Simulation summary

* Cu in Fm-3m, (110) surface, 6.3 Å film: DFT (PBEsol) average nearest-neighbour interatomic distance 2.442 Å, film thickness (nucleus to nucleus) 4.857 Å, separation of the closest pair of atoms 2.429 Å
* TiGeSi, thin (010)-oriented layer, about 8 Å thick (on the ordered crystal's own axes), with Sn for the outermost Ge: DFT-LDA average nearest-neighbour interatomic distance 2.544 Å, thickness d from the bottommost to the topmost atom 8.026 Å, substituent–host nearest-neighbor distance in the film 2.668 Å
* RhPb<sub>2</sub> (101) surface in I4/mcm, #140, 8.8 Å film: DFT (PBEsol) average nearest-neighbour interatomic distance 2.763 Å, film thickness (nucleus to nucleus) 7.212 Å, separation of the closest pair of atoms 2.680 Å
* Hf<sub>2</sub>TiC<sub>3</sub> (110) surface in I4/mmm, #139, 9.1 Å film: r2SCAN meta-GGA average nearest-neighbour interatomic distance 2.199 Å, film thickness (nucleus to nucleus) 6.879 Å, separation of the closest pair of atoms 2.092 Å
* 2H-tungsten(IV) telluride, two-dimensional crystal, 1 layer: rVV10 average nearest-neighbour interatomic distance 2.766 Å, thickness d from the bottommost to the topmost atom 3.663 Å, unit-cell parameter a 3.592 Å
* Ru<sub>2</sub>Al<sub>3</sub> (001) surface in I4/mmm, #139, 7.2 Å film: DFT (PBE) average nearest-neighbour interatomic distance 2.534 Å, film thickness (nucleus to nucleus) 5.474 Å, separation of the closest pair of atoms 2.496 Å
* V<sub>2</sub>SbTeS (010) surface in P2<sub>1</sub>/m, #11, 8.3 Å film: DFT (PBEsol) average nearest-neighbour interatomic distance 2.405 Å, film thickness (nucleus to nucleus) 7.448 Å, separation of the closest pair of atoms 2.219 Å
* Fe, (001) film, about 14 Å thick, with Co for the outermost Fe: DFT (PBEsol) (remark: doubtful) average nearest-neighbour interatomic distance 2.406 Å, thickness d from the bottommost to the topmost atom 12.56 Å, substituent–host nearest-neighbor distance in the film 2.446 Å
* WMoGe2Si2 in Cmmm, (010) surface, 16.2 Å film: DFT (PBE) average nearest-neighbour interatomic distance 2.602 Å, film thickness (nucleus to nucleus) 15.37 Å, separation of the closest pair of atoms 2.418 Å
* GaAl4P3As2 in Imm2, (100) surface, 4.0 Å film: DFT (PBE) average nearest-neighbour interatomic distance 2.333 Å, film thickness (nucleus to nucleus) 2.787 Å, separation of the closest pair of atoms 2.301 Å
* B2 cobalt monoaluminide (110) surface, 8.1 Å film: DFT (PBE) average nearest-neighbour interatomic distance 2.438 Å, film thickness (nucleus to nucleus) 6.236 Å, separation of the closest pair of atoms 2.408 Å
* TaTiO<sub>4</sub> (010) surface in Cmmm, #65, 13.6 Å film: DFT (PBE) average nearest-neighbour interatomic distance 1.979 Å, film thickness (nucleus to nucleus) 12.98 Å, separation of the closest pair of atoms 1.869 Å
* MnGaGe (100) surface in P4/nmm, #129, 5.9 Å film: DFT (PBE) average nearest-neighbour interatomic distance 2.519 Å, film thickness (nucleus to nucleus) 4.444 Å, separation of the closest pair of atoms 2.454 Å
* BiVP<sub>2</sub>Br<sub>2</sub> in Pm, #6, two-dimensional crystal, 1 layer: PBE+D3(BJ) average nearest-neighbour interatomic distance 2.491 Å, thickness d from the bottommost to the topmost atom 3.188 Å, unit-cell parameter a 3.700 Å, unit-cell parameter b 6.750 Å
* Zr<sub>3</sub>Si<sub>2</sub> (100) surface in P4/mbm, #127, 7.1 Å film: DFT (PBE) average nearest-neighbour interatomic distance 2.630 Å, film thickness (nucleus to nucleus) 5.712 Å, separation of the closest pair of atoms 2.431 Å
* WMoC (010) surface in P2<sub>1</sub>2<sub>1</sub>2, #18, 5.2 Å film: DFT (PBE) average nearest-neighbour interatomic distance 2.075 Å, film thickness (nucleus to nucleus) 3.791 Å, separation of the closest pair of atoms 2.067 Å